First-principles data

PBEsol run on Al1 C1 Hf1 Ta1 (space group P-3m1, trigonal), 17% unlike-species pairs, P-3m1 ordering (remark: doubtful: it includes the strain energy of another functional's geometry) finished: relative energy vs. the P-3m1 ordering with 0% heteroatomic pairs = -19.81 meV/atom
PBE run on HfNbAlC (space group P-6m2) (remark: doubtful) finished: relative energy vs. the P-3m1 ordering with 0% heteroatomic pairs = -18.34 meV/atom